DFT results

Compound & Symmetry & System & Method & Result \\
\hline
B1 lead sulphide & - & Pb-site Si (Si$_{\mathrm{Pb}}$) & r²SCAN+rVV10 & Bader charge of the Si atom (defect charge +2) 2.67 e \\
triclinic Ge$_4$Se$_3$S & P$\bar{1}$, #2 & Ge-site Si (Si$_{\mathrm{Ge}}$), ordered alloy, Wyckoff 2i, site coordination 1 S + 2 Se, d$_{avg}$ = 2.53 Å & r²SCAN+rVV10 & Bader charge of the Si atom (defect charge 0) 1.08 e \\
rhombohedral Bi$_3$SbTe$_6$ & R$\bar{3}$m, #166 & Te-site Si (Si$_{\mathrm{Te}}$), ordered alloy, Wyckoff position 6c coordinated by 3 Bi atoms at 3.07 Å on average & r²SCAN+rVV10 & Bader charge of the Si atom (defect charge +4) 0.45 e; Bader charge of the Si atom (defect charge 0) -0.06 e; Bader charge of the Si atom (defect charge -2) -0.19 e \\